Computed values

With RPBE//r2SCAN+rVV10, we obtain for the reaction Mn* + Cl* + H2O(g) → Mn(OH)* + HCl(g) at a top Mn atom (originally bonded to 5 Cl) on MnCl2(10-14) surface (lateral cell area of 1.58 nm²) (remark: not checked against measurements) a ligand uptake energy (negative = exothermic) of 0.34 eV.